{"compound": "Ca3In2O6", "space_group": "I4/mmm", "method": "DFT-HSE06", "theoretical lowest direct bandgap [eV]": 3.482, "hole conductivity effective mass (directional harmonic mean) [m0]": 0.843}
{"compound": "C16H8N2", "space_group": "P-1", "method": "HSE06+D3", "theoretical lowest direct bandgap [eV]": 2.262}
{"compound": "ordered Si0.5Ge0.5", "space_group": "P4122", "method": "B1WC", "theoretical lowest direct bandgap [eV]": 1.054}
{"compound": "Te2Se", "space_group": "P63mc", "system": "relaxed from Cmc2_1", "method": "HSE06+D3(BJ)", "theoretical lowest direct bandgap [eV]": 0.868}
{"compound": "GaBN2", "space_group": "P-6m2", "method": "QSGW", "theoretical lowest direct bandgap [eV]": 4.300}
{"compound": "Sr2CuZn2Sb3", "space_group": "P63/mmc", "method": "HSE12", "theoretical lowest direct bandgap [eV]": 0.315}
{"compound": "BSiSbN4", "space_group": "R3", "method": "MS2", "theoretical lowest direct bandgap [eV]": 3.128}
{"compound": "Ca2ZrSnO6", "space_group": "Pmm2", "system": "keeping the Pb2ZrSnO6 lattice", "method": "r²SCAN+rVV10", "theoretical lowest direct bandgap [eV]": 3.637}
{"compound": "chalcopyrite magnesium germanium diphosphide", "system": "under 6 GPa", "method": "DFT-HSE06", "theoretical lowest direct bandgap [eV]": 1.866, "measured": "MgGeP2 (sphalerite, F-43m) at ambient pressure: band gap 2.0 eV"}
{"compound": "MgBe4SSe4", "space_group": "R3m", "system": "+3% equibiaxial strain in (10-10), other strain components zero", "method": "GW (G0W0@r²SCAN)", "theoretical lowest direct bandgap [eV]": 4.022}
{"compound": "GST-124 (GeSb2Te4)", "space_group": "R3m", "system": "uniaxial ε_[11-20] = +2.4%, ε⊥ = 0", "method": "r²SCAN+rVV10", "theoretical lowest direct bandgap [eV]": 0.290}
{"compound": "Sn3As2Se6", "space_group": "P-3", "method": "DFT-HSE06", "theoretical lowest direct bandgap [eV]": 0.760}
{"compound": "RbPaF6", "space_group": "Cmme", "system": "under 5 GPa", "method": "PBE0", "theoretical lowest direct bandgap [eV]": 7.195}
{"compound": "Gd2S3-type yttrium(III) oxide", "system": "under biaxial strain of +0.8% in the (001) plane", "method": "DFT-HSE06", "theoretical lowest direct bandgap [eV]": 4.283, "measured": "unstrained Y2O3 (Ia-3): band gap 5.6 eV (approximate)"}
{"compound": "C10Br8", "space_group": "P21/c", "method": "HSE03+SOC", "theoretical lowest direct bandgap [eV]": 2.619}
{"compound": "tetragonal zircon bismuth orthovanadate", "space_group": "I41/amd", "system": "+1.5% [001] uniaxial strain", "method": "HSEsol", "theoretical lowest direct bandgap [eV]": 3.775}